DFT results

crystal; symmetry; method; remark; result
CsPN2; Fd-3m; r²SCAN; without LO-TO splitting; highest zone-center phonon 1170 cm-1
CoIrCaSi2; I-4m2; PET-OMat-S (machine-learned potential); -; volume 16 Å³/atom